reaction Ru(acac)2(CO)2* + H* → Ru(acac)(CO)2* + Hacac* on Ru(0001) precovered with 7.5 H per nm², 1.59 nm² cell, Hacac: acetylacetone (enol), acac: acetylacetonate by rev-vdW-DF2 (remark: this method missed its lab check on clean surfaces' barriers; only an estimate, as no saddle converged; the clean surface's cell may differ in width; the clean surface's value is doubtful) -> ΔE<sub>a</sub>,app (covered − clean), with gas-phase reference states 0.81 eV